Calculated properties

Task: estimate the r²SCAN+rVV10 result for Na3VOS3 (space group Pnma, no. 62).
Answer: shear modulus of elasticity 14 GPa and elastic modulus (E) 37 GPa